First-principles data

Si(100)-(2×1), with one H on each dimer atom, surface Si atom (bonded to H and 3 Si, and to Ru of the adsorbate; 0.2 Å below the adsorbate-free surface's top heavy atom) beside the adsorbed product of the step Si-H* + Ru(EtCp)(dmpd) → Si-Ru(EtCp)* + Hdmpd (dmpd = 2,4-dimethylpentadienyl), coverage 0.85 per nm² by r2SCAN+rVV10 (remark: the product may have lower forms) → d(Si–H) 1.71 Å, shortest Si–Si bond 2.33 Å, Si-Si bond length (max) 2.34 Å, silicon–ruthenium bond distance to the adsorbate 2.50 Å
uncovered (111) face of CoSi2 with a terminal silicon–cobalt–silicon trilayer, surface Si atom (bonded to H, 3 Co and 2 Si; level with the adsorbate-free surface's top heavy atom) beside reacted H2 (split into 2 × H (on Co and Si)), adsorbed at a surface density of 0.91 × 10¹⁴ per cm² by r2SCAN+rVV10 (remark: other products may be lower) → d(Si–H) 1.68 Å, d_min(Si–Co) 2.21 Å, distance from Si to its farthest bonded Co neighbor 2.31 Å, shortest Si–Si bond 2.58 Å, Si-Si bond length (max) 2.62 Å
pristine (010) facet of Pnma NiSi (smallest lattice constant b), surface Si atom (bonded to H, 4 Ni and Si; 0.1 Å below the adsorbate-free surface's top heavy atom) beside intact adsorbed SiH3Cl, adsorbed at a surface density of 0.89 × 10¹⁴ per cm² by r2SCAN+rVV10 (remark: the thin slab distorts; the surface is metastable, as it has a lower form; partly dissociated, with a bond stretched by over 18%; at best metastable, as a reacted form is lower) → d(Si–H) 1.68 Å, d_min(Si–Ni) 2.26 Å, distance from Si to its farthest bonded Ni neighbor 2.37 Å, bond distance R(Si–Si) 2.45 Å
bare Ir(111), Si atom (bonded to H and 3 Cl, and to Ir of the surface) of intact adsorbed SiHCl3, coverage 0.98 per nm² by r2SCAN+rVV10 (remark: partly dissociated, with a bond stretched by over 18%; at best metastable, as a reacted form is lower) → d(Si–H) 1.47 Å, d_min(Si–Cl) 2.18 Å, distance from Si to its farthest bonded Cl neighbor 2.43 Å, Si–Ir(surf) bond length 2.30 Å, height z (z = 0 at the top heavy atom of the adsorbate-free surface) 2.3 Å